First-principles data

crystal & case & method & remark & oxygen-17 quadrupolar coupling C_Q [MHz] & electric-field-gradient (EFG) asymmetry η \\
\hline
low-density amorphous InGaZnO$_{4}$ (5.53 g/cm³) & O atom (bonded to 1 In, 1 Ga and 2 Zn; 2.96 Å from the defect) at an O vacancy holding one H (charge -1; as H on metal; the missing O was bonded to 1 Ga and 3 Zn; nearest metals Zn at 2.0 Å, Ga at 2.2 Å, Zn at 2.5 Å, Zn at 2.5 Å and Zn at 2.7 Å) & DFT-r2SCAN & such values missed their lab check; a learned potential made the glass; it may ionize in a larger cell; metals trap two of the electrons, and in HSE06 such forms are almost never as stable as charge +1 & 2.58 & 0.20 \\